We ran DFT (r2SCAN) on an O atom (bonded to 1 In and 2 Ga; 3.53 Å from the defect) at interstitial H (charge -1; as a hydroxyl; nearest metals Ga at 2.3 Å, Ga at 2.5 Å, In at 2.5 Å, In at 3.2 Å and In at 3.2 Å) in In-Ga-O in the amorphous phase (In:Ga at. ratio 1:1) (remark: not checked against measurements; a learned potential made the glass; metals trap two of the electrons, and in HSE06 such forms are almost never as stable as charge +1; includes a lasting rearrangement of the glass; without the cell's charged background, about 0.2 eV higher per unit of positive charge; with the core hole its sign may differ) and found that its initial-state O 1s binding-energy shift (relative to its element's mean in the defect-free film) is 0.06 eV and its initial-state O 1s binding-energy shift (relative to the same atom without the defect) is 0.05 eV.
We ran r2SCAN on r2SCAN+rVV10 geometries on a C atom (in C5H13InNO; bonded to 3 H and N; one of 2 alike) of the adsorbed product of the step O-InMe(dmp)* + H2O → O-In(OH)(dmp)* + CH4 (earlier: InMe2(dmp) binds at O-H and loses Me as CH4; dmp = 3-dimethylaminopropyl) on hydroxylated w-ZnO(0001) with a bridging OH coverage of 5.6 nm⁻² (coverage 0.92 per nm²) (remark: the slab has an unscreened polarization field; the product may have lower forms) and found that its Bader charge of C (ground state) is 0.36 e, its Bader charge of C (with the core hole, counting its charge) is -0.78 e, its adsorbate's gain of Bader electrons with the core hole (which overstates the charge transfer) is 0.11 and its range of the initial-state C 1s shifts over the like atoms (highest less lowest) is 0.09 eV.
We ran TASK on interstitial hydrogen near the interfaces of a Hf0.5Zr0.5O2/SiO2 bilayer dielectric on Si(001) (2.3 Å into the amorphous Hf0.5Zr0.5O2 from interface 2, the first interface of SiO2 with Hf0.5Zr0.5O2, bonded to 1 O at charge +1, bonded to 2 Hf at charge -1) (remark: one site in one model; one charge is only metastable; the glass itself may hold the carrier; includes a wider rearrangement of the stack; the H stays a proton, with its electrons on the stack's own atoms; not converged with the cell's size; the same calculation in HSE06 missed its lab check) and found that its transition level above valence band of Si (+1/0) is 1.28 eV.
We ran r2SCAN with a full core hole on the O atom (of those within 4 Å) whose 1s level changes most at an O vacancy (charge +2) in amorphous oxide with a metal composition of In:Ga:Zn = 3:1:2 (remark: such values missed their lab check; a learned potential made the glass; some sites aren't minima in HSE06; some sites include a lasting rearrangement of the glass) and found that its shift of the onset of the O K-edge absorption (relative to the same atom without the defect, highest of 29 sites) is 0.62 eV, its scatter (1σ) of the shift of the onset of the O K-edge absorption (over 29 sites) is 0.43 eV, its shift of the onset of the O K-edge absorption (relative to the same atom without the defect, mean over the 6 sites where it's bonded to 2 In, 1 Ga and 1 Zn) is -0.10 eV, its shift of the onset of the O K-edge absorption (relative to the same atom without the defect, mean over the 5 sites where it's bonded to 2 In and 2 Zn) is -0.10 eV, its shift of the onset of the O K-edge absorption (relative to the same atom without the defect, mean over the 3 sites where it's bonded to 3 In) is -0.30 eV and its shift of the onset of the O K-edge absorption (relative to the same atom without the defect, mean over the 3 sites where it's bonded to 1 In, 1 Ga and 1 Zn) is -0.35 eV.
We ran r2SCAN-D4/SMD//B3LYP-D4 on the aqueous cleavage of the Ge-N bond of GeF3-NH2 (a cluster model of the oxidised surface of a nitride of Ge) by HF (3 further explicit waters, etchant at 1 mol/L, associative path) (remark: this method missed its lab check) and found that its Gibbs energy of the reactant complex relative to the separated reactants (25 °C) is 27.8 kJ/mol, its Gibbs energy of the first intermediate relative to the separated reactants (adduct, 25 °C) is -33.6 kJ/mol, its Gibbs energy of the second transition state relative to the separated reactants (2 H transfers, 25 °C) is -34.0 kJ/mol, its Gibbs energy of the second intermediate relative to the separated reactants (adduct, 25 °C) is -55.0 kJ/mol, its Gibbs energy of the third transition state relative to the separated reactants (Ge-O forms, 25 °C) is -45.6 kJ/mol and its Gibbs energy of the third intermediate relative to the separated reactants (adduct, 25 °C) is -111.0 kJ/mol.
When a defect pair of fluorine replacing oxygen and hafnium replacing yttrium in cubic yttria (charge -2, spin 1, on the Y site with 6 O at a mean 2.28 Å, about C1 symmetry, nucleus: Y with 5 O at 2.23 to 2.38 Å, with the most spin) is calculated with hybrid DFT (HSE06) (remark: hardly checked against measurements for such a metal; the orbital term is left out, and may be large; the isotropic part lacks core polarization), the isotropic ⁸⁹Y hyperfine coupling a is -22.1 MHz and the axial ⁸⁹Y hyperfine coupling b (A∥ = a + 2b) is -1.92 MHz.
When a germanium vacancy close to the Ge(001)/GeO2 interface (0.9 Å into the Ge from interface 1, at a site bonded to 2 Ge + 2 O) is calculated with hybrid DFT (HSE06) (remark: one site in one model; the defect moves or rebonds away from this site), the net spin moment (charge state -4) is 0.00 μB and the shortest distance across the vacancy, O-Ge (charge state -4) is 1.79 Å.
When the reaction P-O + CH3OH → P-OCH3 + H-O of one molecule with one P-O bond in Si28B6P4O75 glass (a borophosphosilicate with Si, B and P in the atomic proportions 14:3:2) (at one 1.59 Å bond picked as typical, with the attacked P bonded to 4 O, and the leaving O to 1 P and 1 Si at an angle of 129° to the bond) is calculated with r2SCAN on r2SCAN+rVV10 geometries (remark: the same calculation in r2SCAN+rVV10 missed its lab check on reaction energies; the glass is a bond-switching model), the reaction energy (from the free gas and the empty glass, negative if favourable) is 0.39 eV.
We ran hybrid DFT (HSE06) on F-doped amorphous Ga-Zn-O (one F_O, Ga:Zn = 5:1) (at an O site originally bonded to Ga at 1.80 Å, Ga at 1.83 Å, Zn at 2.03 Å) (remark: a learned potential made the glass; not checked against measurements; one site in one model) and found that its Fermi level, counted upwards from the conduction band minimum, at which the ion takes two electrons and parts into a neutral O vacancy and a distant ion (charge +1) is -0.20 eV.
We ran PBEsol on HSE06 geometries on chromium replacing zirconium in m-zirconium dioxide (charge +1, spin 1/2, about C1 symmetry, nucleus: O with 1 Cr at 2.04 Å and 3 Zr at 2.19 to 2.34 Å, 2.04 Å from the atom with the most spin) and found that its isotropic ¹⁷O hyperfine coupling a is 0.45 MHz, its axial ¹⁷O hyperfine coupling b (A∥ = a + 2b) is 3.03 MHz, its quadrupole coupling eQVzz/h of ¹⁷O is -2.54 MHz and its net spin on the atom (in its Voronoi cell) is 0.009 electrons.
When a defect pair of sulfur replacing oxygen and zirconium replacing silicon in alpha-quartz silicon dioxide (P3221) (charge -1, spin 1/2, about C1 symmetry, nucleus: Si with 3 O at 1.63 Å and 1 S at 2.02 Å, 3.37 Å from the atom with the most spin) is calculated with PBEsol on HSE06 geometries (remark: the isotropic part lacks core polarization), the isotropic ²⁹Si hyperfine coupling a is 2.61 MHz and the axial ²⁹Si hyperfine coupling b (A∥ = a + 2b) is -2.67 MHz.
When a defect pair of gallium replacing hafnium and the oxygen vacancy in ordered Hf0.5Zr0.5O2 (Pc) (polar orthorhombic phase, Hf and Zr in alternate (001) planes, charge -2, spin 1/2, on the O site with 2 Hf and 1 Zr at a mean 2.11 Å, about C1 symmetry, nucleus: Ga with 2 O at 1.97 to 2.04 Å, part of the defect, 3.05 Å from the atom with the most spin) is calculated with hybrid DFT (HSE06) (remark: the isotropic part lacks core polarization), the principal ⁶⁹Ga hyperfine value (smallest in size) is 612 MHz, the principal ⁶⁹Ga hyperfine value (middle in size) is 616 MHz and the principal ⁶⁹Ga hyperfine value (largest in size) is 778 MHz.
When a defect pair of phosphorus replacing nitrogen and interstitial gallium in wurtzite gallium(III) nitride (net spin 1 μB at charge +2 and 0 μB at charge +1) is calculated with hybrid DFT (HSE06) (remark: one charge is never the lowest (negative U); such values missed their lab check), the emission width at 0 K (electron capture at charge +2) is 0.35 eV and the emission width at 0 K (hole capture at charge +1) is 0.39 eV.
When Cl_ad on the Si-terminated Mo3Si(110) slab already carrying 14.8 N adatoms per nm² (1.35 nm² cell) is calculated with r2SCAN+rVV10//rev-vdW-DF2 (remark: the same calculation in rev-vdW-DF2 missed its lab check on clean surfaces; the surface itself rearranges; the layer rearranges into a lower form than its reference; the layer has a lower arrangement that the search missed; may include a further rebuilding of the surface), the adsorption energy (negative if bound) is -4.12 eV.
When titania (P42/mnm) (rutile-type structure, in tension along [001], other stresses relaxed) is calculated with DFT-PBEsol (remark: not checked against measurements; in r2SCAN an instability sets in before the peak), the engineering tensile strain at the peak stress is 37.5 %.
When the ligand transfer Cl* + Sn(acac)2 → acac* + SnCl(acac), which hands acac to a top La atom (originally bonded to 8 Cl) on LaCl3(10-10) facet (1.96 nm² cell) is calculated with ωB97M-V//r2SCAN+rVV10 (remark: not checked against measurements), the energy of the most strongly bound state found (relative to the separated reactants) is -2.25 eV and the reaction energy (from the most strongly bound state found to the separated products) is 1.48 eV.
When the RuAl/Ga0.67Sc0.33N/RuAl stack in short circuit ((0001)-oriented wurtzite film, Ru-terminated (001) electrodes) (8 cation planes thick, ordered alloy with zigzag chains of the rarer cation, CsCl-type RuAl strained to fit the film, single domain) is calculated with PBEsol with a finer k-mesh on r2SCAN+rVV10 geometries (remark: the same calculation in r2SCAN+rVV10 missed its lab check; an interface reacted; includes any change in the interface's bonding), the change in the electron barrier on polarization switching (pointing away from the electrode minus toward it) is 0.50 eV.
When Ru randomly substituted for Al in Ru-Al compound Ru2Al3 (I4/mmm) (6.0 per 100 lattice sites, or 10% of the Al sites, begun with parallel moments, atoms at rest, averaged over directions) is calculated with PBEsol + Kubo-Greenwood (remark: over 15% unsure, as the sampled cells differ; some moments ended antiparallel, which may not be the lowest order), the residual resistivity of one spin channel alone (spin parallel to the starting moments) is 370 μΩ cm and the residual resistivity of one spin channel alone (spin antiparallel to the starting moments) is 360 μΩ cm.
When a defect pair of gallium at a substitutional site and an interstitial nickel atom in diamond cubic silicon (Fd-3m) (in its lowest form at each charge) is calculated with hybrid DFT (HSE06), the change in formation energy at a hydrostatic volume change of -1.5% (charge 0) is 97 meV, the change in formation energy at a hydrostatic volume change of +1.5% (charge 0) is -94 meV, the change in formation energy at -2% biaxial strain in the (001) plane in the most favourable orientation (charge 0) is 108 meV, the change in formation energy at +2% biaxial strain in the (001) plane in the most favourable orientation (charge 0) is -183 meV, the change in formation energy at -1% strain under uniaxial stress along [110] in the most favourable orientation (charge 0) is 2 meV and the change in formation energy at +1% strain under uniaxial stress along [110] in the most favourable orientation (charge 0) is -53 meV.
When the gas-phase reaction Rh(Me-amd)(C2H4)2 + H2 → RhH(C2H4)2 + HMe-amd (Me-amd: N,N'-dimethylacetamidinato) is calculated with transition-state theory on ωB97M-V//PBE0-D3(BJ) (remark: not checked against measurements; the saddle lies below the separated products; oxidative addition wasn't searched), the log10 of the rate per molecule in s⁻¹ under 100 Pa of the co-reactant (400 °C) is -2.5.
When the product complex of the gas-phase abstraction MoH2(EtCp)2 + H → MoH(EtCp)2 + H2 (doublet) is calculated with r2SCAN-D4//ωB97X-D3(BJ) (remark: not checked against measurements), the enthalpy at 298 K relative to the separated reactants is -149.9 kJ/mol.
When interstitial H in amorphous Sn-Zn oxide (Sn:Zn = 1:2) (154-atom sample no. 3) is calculated with hybrid DFT (HSE06) (remark: a learned potential made the glass; not checked against measurements; the RPA puts such levels lower in energy), the transition level below conduction band (+1/-1, between each charge's most stable site, counting only the hydride at -1) is -0.79 eV and the transition level below conduction band (+1/-1, between each charge's most stable site) is -0.27 eV.
When the band of the bend of CH bonded to two C and Ru (mixed with the bend of CH bonded to two C and two Ru; the 2nd highest in wavenumber of 6 such; one mode per cell) at the reacting site before the step C5H5* → C5H4* + H* (earlier: Cp is adsorbed alone) on clean Ru(0001) (1.0 nm² cell) is calculated with r2SCAN+rVV10 (remark: such values missed their lab check in r2SCAN+rVV10), the harmonic wavenumber is 1244 cm-1 and the harmonic wavenumber with D in place of H is 971 cm-1.
We ran RPBE on r2SCAN geometries on amorphous WSi2 with one added Sb atom (relaxed from the largest voids, mean over sites) (remark: not checked against measurements; a learned potential made the glass) and found that its solution energy (against bulk Sb) is 1.55 eV.